DFT results

With PBEsol, we obtain for Cl in place of Si at the WSi$_{2}$(110) (tetragonal) / TaN(0001) (WC-type, Ta-terminated) coincidence interface (interfacial solute density of one atom per 0.71 nm², 4:9 surface cells in coincidence at 0.2°, TaN side strained by 3.1% and 2.3%) (remark: not checked against measurements; an idealized interface, with no sites tried inside the TaN) an E$_{seg}$,min (from a substitutional site in bulk WSi$_{2}$, negative if bound) of -1.42 eV. Calculations on S substituting for Si at the (211) twin boundary in C11b WSi2 (substituting for Si 2.0 Å from the boundary plane, one solute atom per 0.85 nm²) with r2SCAN (remark: not checked against measurements) yield a segregation energy relative to a substitutional site in bulk WSi$_{2}$ (negative = favorable segregation) of -0.25 eV. Calculations on C substituting for Si at the tetragonal WSi$_{2}$(110)/Ti-terminated TiN(111) coincidence interface (substituting on the most compressed Si site, one solute atom per 0.71 nm², matched at 4:9 surface cells, rotated by 0.2°, TiN strained by 1.2% and 0.4%) with r2SCAN (remark: not checked against measurements; an idealized interface, with no sites tried inside the TiN) yield a segregation energy relative to a substitutional site in bulk WSi$_{2}$ (negative = favorable segregation) of -1.58 eV. Calculations on As substituting for Si at the coincidence interface of tetragonal WSi2(110) with Si-terminated 3C-SiC(111) (interfacial solute density of one atom per 0.71 nm², 4:9 surface cells in coincidence at 0.2°, SiC side strained by -1.7% and -2.5%) with PBEsol (remark: not checked against measurements; an idealized interface, with no sites tried inside the SiC) yield an E$_{seg}$,min (from a substitutional site in bulk WSi$_{2}$, negative if bound) of -1.23 eV.